Calculated properties

Calculations on NaNO₃ [R32, no. 155] with vdW-DF-cx yield a ΔHf of -1.22 eV/atom. Measurements on NaNO3 (R-3c) find a formation enthalpy of -467.9 kJ/mol (298 K).
With r2SCAN+rVV10, we obtain for GaB₂N₂As [P3m1, no. 156] a ΔHf of -0.14 eV/atom.
Calculations on the Rh-Cu-Al compound Rh₂CuAl₅ [Pm, no. 6] with SCAN (remark: doubtful: it includes the strain energy of another functional's geometry) yield a ΔHf of -0.68 eV/atom.
With r²SCAN, we obtain for ordered TaMoGe₀.₅Si₀.₅ [P4mm, no. 99] a ΔHf of -0.26 eV/atom.
Calculations on Nb6NiGa [Pm-3] with HSE06 yield a ΔHf of -0.11 eV/atom.
Calculations on Y₂Sc₂As₃S [Cmmm, no. 65] with LDA (remark: doubtful: it includes the strain energy of another functional's geometry) yield a ΔHf of -1.73 eV/atom.
With MS1, we obtain for GaAl2N2As [I-4m2] a ΔHf of -0.54 eV/atom.
Calculations on ordered Si₀.₂₅Ge₀.₇₅S [Cm, no. 8] with HSE06+D3(BJ) yield a ΔHf of -0.40 eV/atom.
Calculations on Ti4C2SbAs [P-6m2] with PET-OMat-S (machine-learned potential) yield a ΔHf of -0.82 eV/atom.
With PET-MAD-S 1.6 (machine-learned potential), we obtain for NaAlPoTe [Ima2, no. 46] a ΔHf of -0.72 eV/atom.
With SevenNet-0 (machine-learned potential), we obtain for the copper silver cobalt bromide CuAgCoBr₄ [I4̄, no. 82] a ΔHf of -0.41 eV/atom.
With SevenNet-0 (machine-learned potential), we obtain for BaSeCl [Immm, no. 71] a ΔHf of -2.03 eV/atom.
Calculations on InSbO₂ [R3̄m, no. 166] with PBEsol yield a ΔHf of -1.23 eV/atom.
Calculations on HfPt₂Se₅Te [Cm, no. 8] with r2SCAN+rVV10 yield a ΔHf of -0.73 eV/atom.
Calculations on ordered Cd₀.₅Hg₀.₅Se₀.₂₅Te₀.₇₅ [P3m1, no. 156] with LDA yield a ΔHf of -0.25 eV/atom.
Calculations on the lanthanum zirconium nitride La₃Zr₂N₄ [P3̄m1, no. 164] with LAK yield a ΔHf of -1.44 eV/atom.
Calculations on LiPbBi [P4/nmm] with PET-OMAD-S+D3(BJ) (machine-learned potential) yield a ΔHf of -0.27 eV/atom.
Calculations on ordered Hf₀.₅Zr₀.₅SeS₀.₂₅Te₀.₇₅ [Pm, no. 6] with HSE06+D3(BJ) yield a ΔHf of -1.37 eV/atom.
With optPBE-vdW, we obtain for Na4H4TeSSe2 [Cm] a ΔHf of -0.60 eV/atom.
With r2SCAN+D3(BJ), we obtain for LuHgOS [Cmme, no. 67] a ΔHf of -1.94 eV/atom.
Calculations on ordered InP₀.₂₅As₀.₇₅ [P3m1, no. 156] with HSE06 (remark: doubtful: it includes the strain energy of another functional's geometry) yield a ΔHf of -0.35 eV/atom.
Calculations on ordered Mg₀.₂₅Zn₀.₇₅S [Amm2, no. 38] with r²SCAN yield a ΔHf of -1.15 eV/atom.
Calculations on the cesium potassium cadmium phosphide Cs₂K₂CdP₂ [R3̄m, no. 166] with PBEsol yield a ΔHf of -0.33 eV/atom.
Calculations on KLiRbIrH₆ [F4̄3m, no. 216] with MS1 yield a ΔHf of -0.28 eV/atom.
Calculations on Sc3Ru2Cd [P4/mmm] with HSE06 yield a ΔHf of -0.67 eV/atom.
With PBEsol, we obtain for ZnCd4S2Te3 [R3m] a ΔHf of -0.45 eV/atom.
Calculations on the iridium silicide Ir₃Si [I4/mcm, no. 140] with r²SCAN (remark: doubtful: it includes the strain energy of another functional's geometry) yield a ΔHf of -0.39 eV/atom. As measured, Ir3Si (I4/mcm) has a formation enthalpy of -36.7 kcal/mol (298 K).
With PBEsol+SOC, we obtain for L10 NbIr a ΔHf of -0.53 eV/atom.
With HSE06, we obtain for Ti10CdIn [C2/m] a ΔHf of -0.02 eV/atom.
Calculations on InGaAl2N3P [Pm] with PBEsol yield a ΔHf of -0.47 eV/atom.
With HSE06, we obtain for the Hf-In-Pt compound HfIn₅Pt₄ [C2/m, no. 12] a ΔHf of -0.75 eV/atom.
Calculations on the Ba-Sr-Cu compound BaSrCu [I4mm, no. 107] with r²SCAN yield a ΔHf of 0.05 eV/atom.